With r2SCAN with HSE06 band edges, we obtain for germanium at the zirconium position (Ge_Zr) in HfZrO₄ (HZO) in P2₁ (an ordered alloy) a zero-phonon line (ZPL) for hole capture at q = -2 of 3.52 eV, a reorganisation energy λ for hole capture by a centre of charge -2 of 1.23 eV, a mean energy of the phonons coupled to hole capture by a centre of charge -2 of 58 meV, a lower bound on the HR factor for hole capture at charge -2 of 21.0, a classical energy barrier for hole capture by multiphonon emission at charge -2 of 1.07 eV and a luminescence band width at 300 K for capture of a hole by the defect with charge -2 of 0.70 eV.